r2SCAN+rVV10 gives a bilayer of WSSe (Se-W-S from the bottom) on MoSe2 midway between AbA BaB and AbA CbC stacking (registry given bottom first, anions in caps, strained to a shared lattice constant a) (remark: not checked against measurements) an energy relative to AbA BaB stacking of 23.37 meV per unit cell, a distance from the top atomic plane of the lower layer to the bottom atomic plane of the upper layer of 3.422 angstrom and a dipole potential step (upper vacuum relative to lower vacuum) of -672.1 mV.